First-principles data

[LDA (VWN)] C2Cr3N in P-62m, +1.6% biaxial strain in the (0001) plane, other dimensions held (remark: doubtful): near-Fermi-level density of states (DOS, window half-width ≈ 0.2 eV) = 0.410 states/eV per atom
[PBE] SbSi2Ti2Y in P4mm, at 2 GPa: cell length a = 3.992 Å, lattice parameter c = 7.434 Å, D_calc = 5.083 g/cm3, average nearest-neighbour interatomic distance = 2.715 Å, average distance from the Si site to the atoms in its nearest-neighbour shell = 2.737 Å